First-principles data

- YSc2In2N5 (space group I4mm, tetragonal): GGA-PBE average electron effective mass 0.19 m₀